DFT results

| formula | system | method | net Hirshfeld charge on the Se atom [e] | minimum Hirshfeld charge on a single O atom [e] | maximum Hirshfeld partial charge among the O atoms [e] | per-atom Cl Hirshfeld charge [e] | Se Hirshfeld spin population | min. Hirshfeld spin on one O atom |
|---|---|---|---|---|---|---|---|---|
| gaseous SeO2Cl2⁺ | doublet, cation of: dichlorodioxoselenium | ωB97X-D3(BJ) | 0.73 | -0.17 | 0.03 | 0.21 | 0.02 | 0.09 |